We ran DFT (PBEsol) on the (100) surface plane of Ca₆GaAl (I4/mmm, tetragonal) (13.1 Å thick layer) and found that its E_surf is 0.61 J m⁻². We ran optPBE-vdW on the (110) surface plane of MnAu₂Zn (Fm3̄m, cubic) (8.9 Å thick layer) (remark: doubtful: it includes the strain energy of another functional's geometry) and found that its E_surf is 1.04 J m⁻². When the (001) surface plane of Rh₄InSe₈ (F4̄3m, cubic) (15.8 Å thick layer) is calculated with r2SCAN meta-GGA, the E_surf is 0.36 J m⁻². When the (100) surface of AgIn (P21/m) (6.5 Å film) is calculated with DFT-LDA (remark: doubtful: it includes the strain energy of another functional's geometry), the E_surf is 0.83 J m⁻². We ran r2SCAN+SOC on the (001) surface plane of Pt₅P₂ (C2/c, monoclinic) (11.0 Å thick layer) (remark: doubtful: it includes the strain energy of another functional's geometry) and found that its E_surf is 1.63 J m⁻². We ran DFT (PBEsol) on the (110) surface plane of ScCrO₄ (I4₁/amd, tetragonal) (7.2 Å thick layer) and found that its E_surf is 0.71 J m⁻². When the (100) surface plane of CaRuP (P4/nmm, tetragonal) (12.1 Å thick layer) is calculated with AM05 (remark: doubtful: it includes the strain energy of another functional's geometry), the E_surf is 1.42 J m⁻². When the (010) surface plane of YScTe₃ (P2₁/m, monoclinic) (6.3 Å thick layer) is calculated with HSE06 hybrid DFT, the E_surf is 0.62 J m⁻². We ran r2SCAN+SOC on the (110) surface plane of V₂Ir₃Zn (P4/mmm, tetragonal) (7.9 Å thick layer) and found that its E_surf is 2.80 J m⁻². We ran r2SCAN+SOC on the (110) surface plane of W₂Rh₃Zn (P4/mmm, tetragonal) (3.9 Å thick layer) (remark: doubtful: it includes the strain energy of another functional's geometry) and found that its E_surf is 2.77 J m⁻². When the (001) surface plane of LaAl₃O₆ (C2/c, monoclinic) (5.4 Å thick layer) is calculated with r2SCAN+D3(BJ)-ATM, the E_surf is 1.42 J m⁻². We ran HSE06 hybrid DFT on the (110) surface of Li4UO5 (I4/m) (9.5 Å film) and found that its E_surf is 0.48 J m⁻². When the (112̄0) surface plane of CaAlAsO (P6₃mc, hexagonal) (5.8 Å thick layer) is calculated with r2SCAN+D3(BJ), the E_surf is 1.11 J m⁻². When the (101) surface plane of FeCo₄ (I4/m, tetragonal) (7.6 Å thick layer) is calculated with PET-OMat-S (machine-learned potential), the E_surf is 2.56 J m⁻². We ran r2SCAN meta-GGA on the (010) surface plane of Pt₃S₄Te₂ (C2/m, monoclinic) (11.3 Å thick layer) (remark: doubtful: it includes the strain energy of another functional's geometry) and found that its E_surf is 0.82 J m⁻². When the (101) surface plane of In₂AlTe₄ (I4̄2m, tetragonal) (17.0 Å thick layer) is calculated with HSE06 hybrid DFT (remark: doubtful: it includes the strain energy of another functional's geometry), the E_surf is 0.21 J m⁻². When the (010) surface plane of VCoNi₂Si₅ (Imm2, orthorhombic) (3.8 Å thick layer) is calculated with DFT (PBEsol), the E_surf is 1.88 J m⁻². We ran rev-vdW-DF2 on the (101̄1) surface plane of IrPt₂Sn₄ (R3̄m, rhombohedral) (10.9 Å thick layer) (remark: doubtful: it includes the strain energy of another functional's geometry) and found that its E_surf is 0.96 J m⁻². When the (100) surface plane of Pt₂PdB (Cmcm, orthorhombic) (5.1 Å thick layer) is calculated with HSE06 hybrid DFT (remark: doubtful: it includes the strain energy of another functional's geometry), the E_surf is 1.58 J m⁻². We ran r2SCAN meta-GGA on the (100) surface plane of HfVO₄ (Pmmm, orthorhombic) (7.7 Å thick layer) and found that its E_surf is 1.72 J m⁻². We ran MACE-MPA-0 (machine-learned potential) on the (001) surface plane of Ca₃Cu₄Ga₄ (I4̄3m, cubic) (11.1 Å thick layer) and found that its E_surf is 0.95 J m⁻². When the (110) surface plane of Ba₄SbBr₅ (C2/m, monoclinic) (19.0 Å thick layer) is calculated with HSE06 hybrid DFT, the E_surf is 0.31 J m⁻². When the (112̄0) surface plane of Pt₃Ni (R3̄m, rhombohedral) (8.2 Å thick layer) is calculated with HSE06 hybrid DFT (remark: doubtful: it includes the strain energy of another functional's geometry), the E_surf is 2.15 J m⁻². We ran HSE06 hybrid DFT on the (110) surface plane of InGeI₃ (Cmcm, orthorhombic) (16.5 Å thick layer) (remark: doubtful: the cells may differ in a second way, such as a distortion that only some of them made, so their differences needn't come from the stated change) and found that its E_surf is 0.06 J m⁻².